chromium disilicide (Fddd), temperature: 300 K by DFT (r2SCAN) -> intragrain lattice thermal conductivity along a for a grain size of 100 nm 20 W/(m·K), lattice thermal conductivity κ<sub>L</sub> of an individual 100 nm crystallite along the b axis 16 W/(m·K), lattice thermal conductivity along the c axis within a single 100 nm grain 21 W/(m·K)
Gd<sub>6</sub>MoO<sub>12</sub> (R-3), temperature: 300 K by DFT (r2SCAN) -> intragrain lattice thermal conductivity along a for a grain size of 100 nm 2.2 W/(m·K), lattice thermal conductivity κ<sub>L</sub> of an individual 100 nm crystallite along the b axis 2.2 W/(m·K), lattice thermal conductivity along the c axis within a single 100 nm grain 2.5 W/(m·K)
Ba2Sn3O8 (C2/m), at 600 K by DFT (r2SCAN) -> intragrain lattice thermal conductivity along a for a grain size of 100 nm 1.9 W/(m·K), lattice thermal conductivity κ<sub>L</sub> of an individual 100 nm crystallite along the b axis 2.5 W/(m·K), lattice thermal conductivity along the c axis within a single 100 nm grain 2.9 W/(m·K)
Na<sub>2</sub>Ba<sub>2</sub>B<sub>10</sub>O<sub>17</sub>(OH)<sub>2</sub> (C2), temperature: 600 K by DFT (r2SCAN) -> intragrain lattice thermal conductivity along a for a grain size of 100 nm 1.9 W/(m·K), lattice thermal conductivity κ<sub>L</sub> of an individual 100 nm crystallite along the b axis 1.6 W/(m·K), lattice thermal conductivity along the c axis within a single 100 nm grain 1.1 W/(m·K)
nickel tetrachloroaluminate (C2/c), temperature: 300 K by r²SCAN+U+rVV10 -> intragrain lattice thermal conductivity along a for a grain size of 100 nm 0.87 W/(m·K), lattice thermal conductivity κ<sub>L</sub> of an individual 100 nm crystallite along the b axis 0.46 W/(m·K), lattice thermal conductivity along the c axis within a single 100 nm grain 1.5 W/(m·K)
BaY<sub>2</sub>Se<sub>4</sub> (Pnma), temperature: 600 K by r²SCAN+rVV10 -> intragrain lattice thermal conductivity along a for a grain size of 100 nm 0.87 W/(m·K), lattice thermal conductivity κ<sub>L</sub> of an individual 100 nm crystallite along the b axis 1.8 W/(m·K), lattice thermal conductivity along the c axis within a single 100 nm grain 0.92 W/(m·K)
BaMnAsF (P4/nmm), temperature: 300 K by DFT (r2SCAN) -> intragrain lattice thermal conductivity along a for a grain size of 100 nm 4.8 W/(m·K), lattice thermal conductivity κ<sub>L</sub> of an individual 100 nm crystallite along the b axis 4.8 W/(m·K), lattice thermal conductivity along the c axis within a single 100 nm grain 2.3 W/(m·K)
BiMgIO6 (P312), at 600 K by DFT (r2SCAN) -> intragrain lattice thermal conductivity along a for a grain size of 100 nm 2.2 W/(m·K), lattice thermal conductivity κ<sub>L</sub> of an individual 100 nm crystallite along the b axis 2.2 W/(m·K), lattice thermal conductivity along the c axis within a single 100 nm grain 2.1 W/(m·K)
melanothallite (Cu<sub>2</sub>OCl<sub>2</sub>), temperature: 600 K by DFT (r2SCAN) -> intragrain lattice thermal conductivity along a for a grain size of 100 nm 1.7 W/(m·K), lattice thermal conductivity κ<sub>L</sub> of an individual 100 nm crystallite along the b axis 2.3 W/(m·K), lattice thermal conductivity along the c axis within a single 100 nm grain 1.1 W/(m·K)
ZnScCrO4 (Imma), at 300 K by r²SCAN+U -> intragrain lattice thermal conductivity along a for a grain size of 100 nm 9.9 W/(m·K), lattice thermal conductivity κ<sub>L</sub> of an individual 100 nm crystallite along the b axis 11 W/(m·K), lattice thermal conductivity along the c axis within a single 100 nm grain 9.8 W/(m·K)
orthorhombic Sr2Si (Pnma), at 300 K by DFT (r2SCAN) -> intragrain lattice thermal conductivity along a for a grain size of 100 nm 1.1 W/(m·K), lattice thermal conductivity κ<sub>L</sub> of an individual 100 nm crystallite along the b axis 1.3 W/(m·K), lattice thermal conductivity along the c axis within a single 100 nm grain 1.2 W/(m·K)
SrAl<sub>2</sub>Ge<sub>2</sub>O<sub>8</sub> (P-3), temperature: 600 K by DFT (r2SCAN) -> intragrain lattice thermal conductivity along a for a grain size of 100 nm 2.2 W/(m·K), lattice thermal conductivity κ<sub>L</sub> of an individual 100 nm crystallite along the b axis 2.2 W/(m·K), lattice thermal conductivity along the c axis within a single 100 nm grain 1.7 W/(m·K)